Calculations on a surface Al atom (bonded to 6 O; 3.3 Å below the surface's top heavy atom; one of 14 alike) of hydroxyl-terminated alpha-Al<sub>2</sub>O<sub>3</sub>(0001) with 5.1 terminal and 5.1 bridging OH groups per square nanometer with r2SCAN on r2SCAN+rVV10 geometries yield a net Bader charge of the aluminum atom in the ground state of 2.51 e, a final-state Bader charge of Al, including the core-hole charge of 2.99 e and a range (max − min) of Al 2p3/2 shifts over like atoms in the initial-state approximation of 0.33 eV.